DFT results

formula & symmetry & system & theory & remark & result \\
\hline
MgSnAs2 & R3m & +3% uniaxial strain along [0001], other dimensions held & SCAN & doubtful & density of states N(E) averaged over approximately EF ± 0.2 eV 0.058 states/eV per atom \\
HgMg2SeTe2 & P3m1 & +2.4% biaxial strain in the (0001) plane, other dimensions held & HSE06@PBE & - & theoretical band gap 1.08 eV \\
MgCdSSe & P3m1 & +1.2% biaxial strain in the (10-10) plane & HSE06@PBE & - & theoretical band gap 2.06 eV \\
MgZnSe2 & R-3m & - & PET-MAD-S 1.6 (machine-learned potential) & doubtful: the cell is unstable against strain in DFT & bulk elastic modulus 71 GPa \\